Computed values

With r2SCAN, we obtain for PtZn2Ga (space group P63/mmc) a volume per atom of 16 A^3/atom. With rev-vdW-DF2, we obtain for V5Te2 (space group I4/mmm, #139) a volume per atom of 17 A^3/atom. Calculations on Hf2VAl (space group P4/mmm, #123) with r2SCAN yield a volume per atom of 19 A^3/atom. With WC, we obtain for In2AlP3 (space group C2/m, #12) (+0.75% equibiaxial strain in (001)) a volume per atom of 20 A^3/atom.